DFT results

SrCu4Al8 (space group I4/mmm) by r2SCAN -> average QTAIM atomic volume of Sr 16.9 Å³, average QTAIM atomic volume of Cu 18.3 Å³, average QTAIM atomic volume of Al 13.9 Å³
OsI₂F₂ (space group Cmmm) by r2SCAN+rVV10 -> average QTAIM atomic volume of Os 15.7 Å³, average QTAIM atomic volume of I 35.2 Å³, average QTAIM atomic volume of F 15.3 Å³
Y2PdZn (space group P4/mmm) by r2SCAN -> average QTAIM atomic volume of Y 16.5 Å³, average QTAIM atomic volume of Pd 29.4 Å³, average QTAIM atomic volume of Zn 25.4 Å³
Sr$_{5}$Si$_{4}$ (space group C2/m, no. 12) by r2SCAN -> average QTAIM atomic volume of Sr 22.3 Å³, average QTAIM atomic volume of Si 38.5 Å³
CaMoF6 (space group C2/m) by r2SCAN+U -> average QTAIM atomic volume of Ca 12.0 Å³, average QTAIM atomic volume of Mo 10.5 Å³, average QTAIM atomic volume of F 17.2 Å³
CaFeCoB2 (space group I-4m2) by r2SCAN -> average QTAIM atomic volume of Ca 13.2 Å³, average QTAIM atomic volume of Fe 12.2 Å³, average QTAIM atomic volume of Co 12.5 Å³, average QTAIM atomic volume of B 12.9 Å³
AuCu3-type GdSn$_{3}$ by r2SCAN -> average QTAIM atomic volume of Gd 19.2 Å³, average QTAIM atomic volume of Sn 28.3 Å³
tetragonal SrZrO3 (space group I4/mcm) by r2SCAN -> average QTAIM atomic volume of Sr 16.7 Å³, average QTAIM atomic volume of Zr 9.8 Å³, average QTAIM atomic volume of O 14.3 Å³
Sr$_{4}$Au$_{7}$Sn$_{9}$ (space group P$\bar{4}$m2, no. 115) by r2SCAN -> average QTAIM atomic volume of Sr 20.7 Å³, average QTAIM atomic volume of Au 28.8 Å³, average QTAIM atomic volume of Sn 25.6 Å³
YVRh$_{2}$Sb$_{2}$ (space group Pmn2$_{1}$, no. 31) by r2SCAN -> average QTAIM atomic volume of Y 15.2 Å³, average QTAIM atomic volume of V 11.8 Å³, average QTAIM atomic volume of Rh 21.8 Å³, average QTAIM atomic volume of Sb 26.4 Å³
Ta$_{2}$FePdSn$_{2}$ (space group I$\bar{4}$2d, no. 122) by r2SCAN -> average QTAIM atomic volume of Ta 16.6 Å³, average QTAIM atomic volume of Fe 15.5 Å³, average QTAIM atomic volume of Pd 21.0 Å³, average QTAIM atomic volume of Sn 21.1 Å³
NiZn$_{7}$ (space group Fm$\bar{3}$m, no. 225) by r2SCAN -> average QTAIM atomic volume of Ni 13.5 Å³, average QTAIM atomic volume of Zn 13.2 Å³